compound, system, theory, remark, result
AlP (F-43m) at a substitutional Si doping level of 7.6×10²⁰ cm⁻³ (Al-site dopant fraction x = 3.12%), "periodic dopants in charge state q = 0, undoped lattice parameters from r2SCAN, w/o SOC", HSE06 on r2SCAN geometries, not checked against measurements, "EF relative to the CB edge (undoped host, rigid bands, equal number of added electrons) 0.363 eV; D(EF) for rigid bands of the pure host at matched electron density 3.6e+21 per eV per cm³"
amorphous gallium zinc oxide with an atomic Ga:Zn ratio of 1:2, "O atom (bonded to 4 Zn; 2.96 Å from the defect) at interstitial H (charge -1; as H on metal; nearest metals Zn at 1.6 Å, Zn at 1.8 Å, Ga at 3.2 Å, Ga at 3.4 Å and Zn at 3.5 Å)", r2SCAN, such values missed their lab check; a learned potential made the glass; usually not the lowest form at this charge; includes a lasting rearrangement of the glass, ¹⁷O C_Q -1.72 MHz; asymmetry parameter η of the electric field gradient tensor 0.49